trigonal MgAu2In2 (space group P-3m1), temperature: melting, phases: both / ab initio molecular dynamics (r2SCAN, at a learned potential's melting point) / volume of the crystal at the calculated melting point, by ab initio dynamics 22.03 Å³ per atom
cubic HfZn (space group Pm-3m) / ab initio molecular dynamics (r2SCAN, at a learned potential's melting point) / volume of the crystal at the calculated melting point, by ab initio dynamics 18.43 Å³ per atom
orthorhombic Ca3Ir2Ga2 (space group Pbcm) / ab initio molecular dynamics (r2SCAN, at a learned potential's melting point) / volume of the crystal at the calculated melting point, by ab initio dynamics 23.24 Å³ per atom